{"formula": "the gas-phase reaction RhCp(CO)(NMe3) → RhCp(CO) + NMe3", "xc": "CCSD(T)//PBE0-D3(BJ)", "remark": "not checked against measurements; a ground state's spin is unsure", "bond dissociation enthalpy at 298 K [kJ/mol]": 157.7}
{"formula": "gas-phase reaction Zr(SiH3)(OMe)3 → Zr(OMe)3 + SiH3", "xc": "r2SCAN-D4//PBE0-D3(BJ)", "remark": "not checked against measurements", "bond dissociation enthalpy at 298 K [kJ/mol]": 241.0}
{"formula": "gas-phase reaction SiH3(OEt) → SiH3 + OEt", "xc": "ωB97M-V//PBE0-D3(BJ)", "remark": "not checked against measurements", "bond dissociation enthalpy at 298 K [kJ/mol]": 457.7, "reaction free energy at 298 K and 1 bar [kJ/mol]": 407, "reaction free energy at 500 K and 1 bar [kJ/mol]": 370, "reaction free energy at 700 K and 1 bar [kJ/mol]": 334}
{"formula": "gas-phase reaction Ag(NEtMe) → Ag + NEtMe", "xc": "ωB97M(2)//PBE0-D3(BJ)", "remark": "not checked against measurements", "bond dissociation enthalpy at 298 K [kJ/mol]": 125.8}
{"formula": "gas-phase reaction Pb(OMe)4 → Pb(OMe)3 + OMe", "xc": "CCSD(T)//PBE0-D3(BJ)", "remark": "not checked against measurements; the program warned about an electronic state", "bond dissociation enthalpy at 298 K [kJ/mol]": 189.3}
{"formula": "gas-phase reaction PI3 → PI2 + I", "xc": "ωB97M(2)//PBE0-D3(BJ)", "bond dissociation enthalpy at 298 K [kJ/mol]": 181.8}
{"formula": "the gas-phase reaction ZnMe(SiMe3) → ZnMe + SiMe3", "xc": "ωB97M-V//PBE0-D3(BJ)", "bond dissociation enthalpy at 298 K [kJ/mol]": 285.9, "reaction free energy at 298 K and 1 bar [kJ/mol]": 240, "reaction free energy at 500 K and 1 bar [kJ/mol]": 206, "reaction free energy at 700 K and 1 bar [kJ/mol]": 174}
{"formula": "gas-phase reaction IrCp(CO)(NH3) → IrCp(CO) + NH3", "xc": "CCSD(T)//PBE0-D3(BJ)", "remark": "not checked against measurements; a ground state's spin is unsure", "bond dissociation enthalpy at 298 K [kJ/mol]": 155.6}
{"formula": "gas-phase reaction WMeF5 → WF5 + Me", "xc": "PBE0-D3(BJ)", "bond dissociation enthalpy at 298 K [kJ/mol]": 195.9, "entropy of reaction, ΔS_rxn (T = 298 K, P = 1 bar) [J/(mol K)]": 164}
{"formula": "gas-phase reaction HfF4(PH3) → HfF4 + PH3", "xc": "ωB97M(2)//PBE0-D3(BJ)", "remark": "not checked against measurements", "bond dissociation enthalpy at 298 K [kJ/mol]": 42.3}
{"formula": "gas-phase reaction VO(OiPr)3 → VO(OiPr)2 + OiPr", "xc": "ωB97M(2)//PBE0-D3(BJ)", "remark": "not checked against measurements", "bond dissociation enthalpy at 298 K [kJ/mol]": 390.8}
{"formula": "the gas-phase reaction Cu(allyl)2 → Cu(allyl) + allyl", "xc": "CCSD(T)//PBE0-D3(BJ)", "remark": "not checked against measurements; a large T1 diagnostic; the program warned about an electronic state", "bond dissociation enthalpy at 298 K [kJ/mol]": 156.3}
{"formula": "gas-phase reaction TeH(NEtMe) → TeH + NEtMe", "xc": "ωB97M(2)//PBE0-D3(BJ)", "remark": "not checked against measurements; spin-orbit coupling is treated only roughly", "bond dissociation enthalpy at 298 K [kJ/mol]": 174.0}
{"formula": "gas-phase reaction Zr(SiH3)Cl3 → Zr(SiH3)Cl2 + Cl", "xc": "ωB97M-V//PBE0-D3(BJ)", "remark": "not checked against measurements", "bond dissociation enthalpy at 298 K [kJ/mol]": 496.9, "reaction free energy at 298 K and 1 bar [kJ/mol]": 451, "reaction free energy at 500 K and 1 bar [kJ/mol]": 420, "reaction free energy at 700 K and 1 bar [kJ/mol]": 389}
{"formula": "the gas-phase reaction BF3(thf) → BF3 + THF", "case": "thf: tetrahydrofuran", "xc": "PBE0-D3(BJ)", "remark": "this method missed its lab check", "bond dissociation enthalpy at 298 K [kJ/mol]": 65.7, "entropy of reaction, ΔS_rxn (T = 298 K, P = 1 bar) [J/(mol K)]": 164}
{"formula": "the gas-phase reaction YCl2(NCO) → YCl2 + NCO", "xc": "ωB97M(2)//PBE0-D3(BJ)", "remark": "not checked against measurements", "bond dissociation enthalpy at 298 K [kJ/mol]": 510.8}